DFT results

We ran r2SCAN ΔSCF on r2SCAN+rVV10 geometries on a surface Sn atom (bonded to 5 O, and to O of the adsorbate; 1.5 Å below the adsorbate-free surface's top heavy atom; one of 2 alike) beside reacted HCOOH (split into CHO2 (on Sn) and H (on O)) on bare rutile SnO2(110) (coverage 0.78 per nm²) (remark: its lab check passed, but had no case like this; other products may be lower) and found that its binding energy offset of the tin 3d5/2 photoemission peak from the substrate's own peak is 0.37 eV, its initial-state contribution to the Sn 3d5/2 core-level shift relative to the substrate peak is 0.20 eV and its Sn 3d5/2 final-state shift vs. the substrate line is 0.17 eV.